First-principles data

ScTiIr, slab model of the (001) surface, around 8 Å in thickness, indices relative to the ordered structure's axes, outermost Sc exchanged for Zr by HSEsol -> calculated band gap 0.00 eV
Mg2CdZnO4(0 1 0) (#8), film thickness 8.3 Å by HISS -> calculated band gap 3.91 eV
MoMnIrSi(1 1 0) (#216), film thickness 4.2 Å by PBEsol+SOC (remark: doubtful) -> calculated band gap 0.00 eV
YRh2B2C(1 0 0) (#139), film thickness 7.5 Å by DFT (LDA) -> calculated band gap 0.00 eV
fluorite-type AuIn2(3 1 1), film thickness 9.9 Å by DFT-r2SCAN -> calculated band gap 0.00 eV [measured: bulk AuIn2 (Fm-3m): band gap 0 eV (a metal, no gap)]
Zr2SeTe3 (#6), nanosheet, 1 layer thick by DFT-r2SCAN -> calculated band gap 0.00 eV
AlB2 (P6/mmm), (10-11) surface, 6.1 Å film by HISS -> calculated band gap 0.00 eV
Cd2Ge2PAs3 (#5) by DFT-HSE06 -> calculated band gap 0.77 eV
PtInF6 (#12), nanosheet, 1 layer thick by HSE06+D3(BJ) -> calculated band gap 0.00 eV
BaRhPdSb2(1 0 0) (#129), film thickness 4.7 Å by HISS -> calculated band gap 0.00 eV
CaScSe2(1 0 0) (#129), film thickness 6.0 Å by DFT-PBEsol -> calculated band gap 0.00 eV
Pb5S3Se2(1 0 0) (#12), film thickness 12.2 Å by HSEsol+SOC -> calculated band gap 1.16 eV
InSeS (#8) by rVV10 (remark: doubtful: the gap is so narrow that the bands may be crossed or inverted) -> calculated band gap 0.09 eV
NbNi2 (P63/mmc), (10-10) surface, 4.1 Å film by DFT-r2SCAN -> calculated band gap 0.00 eV
NbV5(10-10) (#164), film thickness 11.1 Å by AM05 -> calculated band gap 0.00 eV
Sc3PtGa5 (P-62m) by r²SCAN+SOC -> calculated band gap 0.00 eV
Pb4Sn4Se2Te5S (#12) by CAM-B3LYP -> calculated band gap 2.36 eV
NbW(1 1 1) (#227), film thickness 11.1 Å by HISS -> calculated band gap 0.00 eV
Fr2ThI6(10-10) (#164), film thickness 14.5 Å by DFT-PBEsol -> calculated band gap 3.14 eV
La2Ni2O5(1 0 1) (#84), film thickness 8.3 Å by HISS+SOC -> calculated band gap 3.51 eV
In2Ga2P3As (P3m1), (11-20) surface, 6.0 Å film by HISS -> calculated band gap 1.88 eV
Zr5Al3 (#140) by DFT-HSE06 -> calculated band gap 0.00 eV
CuZnBi (#63), nanosheet, 1 layer thick by DFT-r2SCAN -> calculated band gap 0.00 eV
PtNi3Al6(11-20) (#156), film thickness 4.1 Å by HISS -> calculated band gap 0.00 eV